First-principles data

1. WSTe in P-3m1, P-3m1 order with 15% unlike pairs: SevenNet-l3i5+D3(BJ) (machine-learned potential) energy relative to the P-3m1 order with 10% unlike pairs -14.34 meV/atom